Computed values

crystal, symmetry, case, theory, result
trigonal BaBi2O6, P-31m, "(11-20) surface plane, 11.2 Å film", DFT-PBEsol, valence band maximum below the vacuum level 7.01 eV
Ge4HfSnO8, P2/m, "neutral Ge vacancy (site 2 of 2), 42-atom cell", hybrid DFT (HSE06), average outward breathing displacement of the defect's nearest neighbours 0.207 Å; displacement d_max of the most displaced host atom 0.757 Å
SrMg4Zn, Pmma, "neutral Mg-on-Sr antisite, 48-atom cell", DFT (r2SCAN), average outward breathing displacement of the defect's nearest neighbours -0.087 Å; displacement d_max of the most displaced host atom 0.167 Å
orthorhombic Ir2Ni5Ga, Fmmm, -, DFT-PBEsol, formation enthalpy -0.11 eV atom⁻¹